Calculated properties

transition-state theory on r2SCAN+rVV10 predicts that the reaction PhSH → SPh* + H* (by S-H scission, opening one of the surface's Si-O bonds; PhSH = benzenethiol) on amorphous SiO2 with a methylated surface, used as a model of SiOCH, having 2.8 Si-CH3 and 1.4 OH per square nanometer (1.45 nm² cell, gas at 10 Pa) (remark: this method missed its lab check on sticking probabilities; one patch of a glass that a learned potential made; the saddle may be that of another motion; the slab may have a lower form; with estimated vibrations) has a log10(A / s⁻¹) for the reaction from the adsorbed state at 250 °C of 11.8 and a lg(k/s⁻¹) for the reaction starting from the adsorbed state, 250 °C of -9.6.
transition-state theory on r2SCAN+rVV10 predicts that the reaction [C2H2N3]* + HfCp(NMe2)3 → NMe2* + [C2H2N3]Hf(C5H5)(NMe2)2 (HfCp(NMe2)3 = (cyclopentadienyl)tris(dimethylamido)hafnium) at a full inhibitor layer of 1,2,4-triazole (bound by triazole + NH2* → C2H2N3* + NH3; 3.4 per nm²) on a-Si3N4 with 4.3 NH2/nm² and 4.3 NH/nm² (1.16 nm² cell, gas at 10 Pa) (remark: not checked against measurements; from a constrained structure, not a true saddle; its edge-sharing tetrahedra may be unusually reactive; one patch of a glass that a learned potential made; the slab has a lower form; with estimated vibrations) has a log10(A / s⁻¹) for the reaction from the adsorbed state at 250 °C of 13.1 and a lg(k/s⁻¹) for the reaction starting from the adsorbed state, 250 °C of 2.0.
transition-state theory on r2SCAN+rVV10 predicts that the reaction Ru(tmm)(CO)3 → Ru(tmm)(CO)2* + CO* (Ru(tmm)(CO)3 = tricarbonyl(trimethylenemethane)ruthenium) at a full inhibitor layer of benzaldehyde (bound by benzaldehyde → C7H5O* + ½ H2; 2.5 per nm²) on clean Ru(0001) (1.57 nm² cell, gas at 10 Pa) (remark: not checked against measurements; from a constrained structure, not a true saddle; other bonds change too; the inhibitors move aside, over an unknown barrier; the top may be a constrained point on the way into the layer; with estimated vibrations) has a log10(A / s⁻¹) for the reaction from the adsorbed state at 250 °C of 12.8 and a lg(k/s⁻¹) for the reaction starting from the adsorbed state, 250 °C of -10.1.
transition-state theory on r2SCAN+rVV10 gives the reaction MoCl5 → MoCl4* + Cl* at a full inhibitor layer of trimethoxy(propyl)silane (bound by Si(nPr)(OMe)3 → SiC5H13O2* + CH3O*; 1.3 per nm²) on clean (001) surface of C54-TiSi2 (1.57 nm² cell, gas at 10 Pa) (remark: not checked against measurements; an unconfirmed saddle; other bonds change too; the inhibitors move aside, over an unknown barrier; the slab has a lower form; with estimated vibrations) a log10(A / s⁻¹) for the reaction from the adsorbed state at 400 °C of 13.2 and a lg(k/s⁻¹) for the reaction starting from the adsorbed state, 400 °C of 12.7.